{"formula": "Sb1 Ta5", "sg": "P2/m", "xc": "r²SCAN", "shortest Ta–X distance (X any atom) [Å]": 2.846}